Calculated properties

We ran HSE06 at r²SCAN's lattice on a complex of a Ga vacancy and a S-for-As substitution in cubic gallium arsenide (charge 0, C3v symmetry, local vibrational mode: the only one, 2-fold degenerate) (remark: the ground state's spin is unsure; another spin is lower in r2SCAN; may lie within the host's longitudinal optical band) and found that its harmonic vibrational frequency (64-site supercell, single k-point) is 305 cm⁻¹.
We ran r²SCAN+rVV10//rev-vdW-DF2 on HCOOH* → COOH* + H* on Mo(110) precovered with 2.9 (CH$_{3}$)$_{3}$CN/nm² (1.75 nm² cell) (remark: the same calculation in rev-vdW-DF2 missed its lab check on clean surfaces' barriers) and found that its transition-state energy relative to the adsorbed reactant is 0.21 eV and its reverse activation barrier from the separately adsorbed products is 1.00 eV.
We ran HSE on a complex of a Ge-for-Al substitution and a Ga-for-Al substitution in α-alumina (space group R$\bar{3}$c) (charge 0, spin 1/2, about C3 symmetry, nucleus: Al with 6 O at 1.84 to 1.98 Å, 3.59 Å from the atom with the most spin, mean of 3 alike) (remark: this charge is never the stable one) and found that its ²⁷Al quadrupolar coupling constant is 2.39 MHz, its η$_{EFG}$ is 0.61, its net unpaired spin inside the atomic Voronoi polyhedron is 0.003 electrons, its atomic s spin population ρ$_{s}$ (PAW sphere) is 0.001 electrons, its N$_{p}$↑ − N$_{p}$↓ in the atom's PAW sphere is 0.001 electrons and its integrated d spin density inside the atomic PAW sphere is 0.001 electrons.
When an In atom (bonded to 5 O at 2.10 to 2.17 Å) in amorphous indium gallium zinc oxide with an atomic ratio of In:Ga:Zn = 1:3:6 (defect-free, quenched sample 6) is calculated with HSE06 on r²SCAN geometries (remark: such values missed their lab check, which had only other elements; a learned potential made the glass), the C_Q(¹¹⁵In) is 157 MHz.
We ran RPBE on r²SCAN geometries on a Sn-for-Si substitution in tantalum disilicide (space group P6$_{2}$22) (remark: not checked against measurements) and found that its defect formation energy of dissolved Sn, chemical potentials fixed by bulk Sn and bulk Si is 1.77 eV.
When a Ga atom (with a share of the trapped electrons; neighbours O at 1.86, 1.89 and 1.94 Å; nearest metal In at 2.69 Å; 1.48 Å from the defect) at an O vacancy with one H 3.2 Å away (charge -1; as H on metal; the missing O was bonded to 1 In, 1 Ga and 2 Zn; the metals nearest to the vacant site are Ga at 1.5 Å, In at 1.9 Å, Zn at 2.2 Å, In at 3.0 Å and In at 3.6 Å) in amorphous indium gallium zinc oxide with an atomic ratio of In:Ga:Zn = 2:1:2 is calculated with LAK ΔSCF on r²SCAN geometries (remark: not checked against measurements; a learned potential made the glass; metals trap two of the electrons, and in HSE06 such forms are almost never as stable as charge +1; without the cell's charged background, about 0.2 eV higher per unit of positive charge), the XPS chemical shift ΔE$_{b}$ of the Ga 2p level relative to its mean in the defect-free film is -0.49 eV.
We ran r²SCAN on an O atom (bonded to 4 In; 3.09 Å from the defect) at an O vacancy holding one H (charge +1; as H on metal; the missing O was bonded to 2 In and 2 Zn; nearest metals Zn at 1.7 Å, In at 2.0 Å, In at 2.6 Å, Zn at 2.8 Å and Zn at 3.0 Å) in amorphous indium gallium zinc oxide with an atomic ratio of In:Ga:Zn = 5:1:6 (remark: not checked against measurements; a learned potential made the glass; without the cell's charged background, about 0.2 eV higher per unit of positive charge; with the core hole its sign may differ) and found that its initial-state O 1s binding energy relative to the average for oxygen in the defect-free film is -0.14 eV and its initial-state O 1s core-level binding energy shift relative to the same atom in the defect-free structure is 0.07 eV.
When an O atom (bonded to 2 In and 1 Ga at 1.83 to 2.14 Å) in amorphous indium gallium zinc oxide with an atomic ratio of In:Ga:Zn = 3:1:1 (defect-free, quenched sample 6) is calculated with r²SCAN (remark: such values missed their lab check; a learned potential made the glass), the ¹⁷O C_Q is 4.10 MHz and the quadrupolar asymmetry is 0.27.
When a free-standing (001) slab of monoclinic (P21/c) Hf$_{0.5}$Zr$_{0.5}$O$_{2}$ with 6 cation layers (Hf and Zr in alternate planes, 2×1 cell, bare, doped with 2 Sc for Hf and 1 O vacancy per 53 Å² cell, dopants in the middle layers) is calculated with r²SCAN+rVV10 (remark: not checked against measurements), the average effective coordination number of Sc is 5.5, the average Sc bond length is 2.095 Å, the mean Bader charge q$_{B}$ of scandium is 2.09 e, the shortest Sc–Sc distance is 3.56 Å, the shortest Sc–V_O distance is 2.14 Å and the mean bond-vector change far from the dopant atoms is 0.14 Å.
We ran PBEsol on HSE06 geometries on a complex of a Ti-for-Hf substitution and a Sc-for-Hf substitution in o-hafnium oxide (space group Pca2$_{1}$) (charge 0, spin 1/2, about C1 symmetry, nucleus: O with 1 Ti at 2.03 Å and 2 Hf at 2.08 to 2.16 Å, 2.56 Å from the atom with the most spin) (remark: a lower, rearranged state exists; the electron may be partly the host's own) and found that its Fermi contact hyperfine coupling a$_{iso}$ of ¹⁷O is -7.38 MHz, its anisotropic ¹⁷O hyperfine coupling constant b (A∥ = a + 2b) is -18.2 MHz, its ¹⁷O quadrupolar coupling constant C$_{Q}$ is -1.29 MHz and its net unpaired spin inside the atomic Voronoi polyhedron is 0.118 electrons.
We ran r²SCAN+rVV10 on the reaction Si-O + HCl → Si-Cl + H-O of one molecule with one Si-O bond in a-SiOₓ (x = 1.75, Si$_{40}$O$_{70}$ model) (at one 1.63 Å bond picked as typical, with the attacked Si bonded to 4 O, and the leaving O to 2 Si at an angle of 137° to the bond, at the transition state) (remark: the glass is a bond-switching model) and found that its partial charge of the attacked silicon from Bader analysis is 3.20 e, its partial charge (Bader) on the leaving O is -1.54 e, its Bader charge of the chlorine from the molecule is -0.70 e and its Bader charge on the transferred H atom is 0.65 e.
We ran HSE06 on r²SCAN geometries on silicon carbide (space group F$\bar{4}$3m) (in hydrostatic tension) (remark: on a coarse k-mesh that may miss the band edges) and found that its band gap at the r2SCAN maximum stress is 2.15 eV.
We ran HSE06-D3(BJ)//r²SCAN+rVV10 on the etch step (*N)2Si(OH)2 + H2O(g) + H2O(g) → (*N)Si(OH)3 + *NH + H2O(g) (H2O breaking the Si-N back bond, with a second H2O as the proton's relay; once the site has reacted with 1 H2O) on non-crystalline Si$_{3}$N$_{4}$ with surface concentrations [NH$_{2}$] = 4.3 nm⁻² and [NH] = 4.3 nm⁻² (at the Si that starts bonded to O at 1.65, O at 1.66, N at 1.74 and N at 1.74 Å, whose 1.74 Å bond breaks, 1.16 nm² cell) (remark: not checked against measurements; one patch of a glass that a learned potential made; one site of one small amorphous model; the surface is metastable, as it has a lower form) and found that its coadsorption energy E$_{coads}$ of both reactant molecules (negative = bound) is -1.14 eV and its reaction energy E$_{rxn}$ (separated reactants to separated products, best of the sites sampled) is -1.37 eV.
We ran harmonic transition-state theory on RPBE//rev-vdW-DF2 on the reaction Cu(hfac)(vtms)* → Cu(CF3C(O)CC(CF3)O)(vtms)* + H* on Al-terminated θ-CuAl2(001) precovered with 21.9 Cu per nm² (1.83 nm² cell, hfac: hexafluoroacetylacetonate, vtms: vinyltrimethylsilane, SiC5H12) (remark: the surface itself rearranges; the layer rearranges into a lower form than its reference; it may split as it lands; counts from the reactant's rearranged layer; the top may be too high, as its layer is in a higher form than the reactant's; the layer is metastable; may be too fast, as any rise to the separated fragments isn't counted; the reactant is unbound in this method, so this means little) and found that its log₁₀ of the forward rate constant k$_{f}$ (s⁻¹) at 200 °C is -4.4, its log₁₀ of the forward rate constant k$_{f}$ (s⁻¹) at 300 °C is -1.4 and its log₁₀ of the forward rate constant k$_{f}$ (s⁻¹) at 400 °C is 0.7.
When Ag migration by the interstitial mechanism in zinc-blende ZnS (space group F-43m) (path: the lowest for long-range travel, charge +1) is calculated with r²SCAN (remark: a rival form or path lies close; an unconfirmed saddle; it may have changed its form; not checked against measurements), the diffusion barrier with +2% equibiaxial strain applied in the (001) plane (most favourable orientation) is 0.225 eV and the E$_{m}$ under [110] uniaxial stress at +1% strain (most favourable orientation) is 0.229 eV.
We ran r²SCAN+rVV10 on the reaction O(surface) + Cl2(g) → 2 Cl(surface) + 1/2 O2(g) on initially bare hexagonal La$_{2}$O$_{3}$(0001) surface with 2 Cl in place of each of 5.8 O per nm² (1.20 nm² cell) (remark: not checked against measurements; a rebuilt layer, which a real surface needn't reach) and found that its average reaction energy from zero to this coverage is -2.34 eV.
We ran r²SCAN on (101) cleavage of barium titanate (space group P4mm) (tetragonal perovskite structure, cut between atomic planes 0.05 Å apart, with O outermost on both sides) (remark: in r2SCAN the structure is unstable, or nearly so, even before it's strained) and found that its rigid decohesion energy at an opening of 1.4 Å is 2.641 J m-2, its rigid decohesion energy at an opening of 1.9 Å is 3.245 J m-2, its rigid decohesion energy at an opening of 2.6 Å is 3.699 J m-2 and its rigid decohesion energy at an opening of 3.6 Å is 3.934 J m-2.
We ran rev-vdW-DF2 on Al(CH$_{3}$)$_{2}$/Al-terminated Al$_{3}$Ta(110) with an C precoverage of 8.6 nm⁻² (1.4 nm² cell) (remark: the surface itself rearranges; the layer rearranges into a higher form than its reference, and a lower one may exist; the layer has a lower arrangement that the search missed; may include a further rebuilding of the surface) and found that its Δφ on adsorption is -0.02 eV and its largest harmonic frequency of the adsorbed species is 3010 cm⁻¹.
When the reaction Sb(CH3)3(g) → Sb(CH3)2* + CH3* (dissociative adsorption) at two atoms of one trimer (bare As and bare As) on (111)B-oriented InAs with a clean 2×2 surface (1.92 nm² cell) is calculated with r²SCAN+rVV10 (remark: this method missed its lab check on barriers; other bonds change too), the reverse barrier is 1.75 eV.
When an ordered monolayer of the carboxylic acid C9H18O2 (R-COOH → RCOO* + ½ H2, R = octyl) on bare tetragonal W$_{2}$N(001), of the β-Mo$_{2}$N type (5.46 molecules per nm², 1 per cell) is calculated with rev-vdW-DF2 (remark: not checked against measurements), the Φ$_{bare}$ is 4.23 eV.
When Pt on Sc's site in cubic Sc2O3 (space group Ia-3) (on the 24d site with 6 O neighbours at a mean 2.12 Å) is calculated with DD-RSH-CAM (remark: spin-orbit coupling matters here, and is left out; less sure for a partly filled d or f shell; the host's gap may be too wide), the E(−/3−) - E$_{VBM}$ is 5.24 eV and the E$_{CBM}$ - E(−/3−) is 2.04 eV.
We ran PBE0-D3(BJ)//ωB97X-D3(BJ) on the protolytic elimination of H$_{2}$ from SiHI$_{2}$NH$_{2}$ + NH$_{3}$ to form SiI$_{2}$(NH$_{2}$)$_{2}$ in the gas phase and found that its enthalpy of reaction at 298 K is -60.7 kJ/mol.
We ran r²SCAN with half a core hole on an O atom (of a hydroxyl; neighbours Ga at 2.10 Å (which has 6 O), In at 2.29 Å (6 O), Zn at 2.32 Å (5 O); H at 0.989 Å; 0.99 Å from the defect) at interstitial H (charge +1; as a hydroxyl; nearest metals Ga at 2.5 Å, Zn at 2.6 Å, Zn at 2.8 Å, In at 2.9 Å and In at 2.9 Å) in amorphous indium gallium zinc oxide with an atomic ratio of In:Ga:Zn = 2:3:1 (1 eV broadening, energy scale calibrated to ZnO's measured peak) (remark: such values missed their lab check; a learned potential made the glass) and found that its leading-edge position of the O K-edge XAS at σ$_{abs}$ = 0.25 Mb is 533.28 eV, its centre of gravity of the oxygen K-edge X-ray absorption spectrum over 528–548 eV is 539.84 eV, its O K-edge XAS peak position (1st of 2 peaks) is 536.1 eV and its energy of the 2nd of 2 maxima in the oxygen K-edge X-ray absorption spectrum is 540.6 eV.
When 2H-phase WS$_{2}$ (P63/mmc) with 1% Sb-for-S substitution (dopant concentration 3.7×10²⁰ cm⁻³) (bulk layered crystal, periodic array of neutral dopants, at the undoped r2SCAN+rVV10 lattice, no spin-orbit coupling) is calculated with TASK on r²SCAN+rVV10 geometries (remark: the same calculation in HSE06 missed its lab check), the calculated doping-induced band gap change between the host-like band edges is -0.047 eV.